[r2SCAN+rVV10] clean TiN(100), Br atom (in Br3Si; bonded to Si, and to Ti of the surface; one of 2 alike) of reacted SiBr4 (split into Br3Si (on Ti) and Br (on Ti)), adsorbed at an areal density of 0.86/nm² (remark: other products may be lower): internuclear distance of the bromine-silicon bond = 2.41 Å, Br–Ti(surf) bond length = 2.76 Å, vertical position with respect to the top non-H surface atom prior to adsorption = 2.7 Å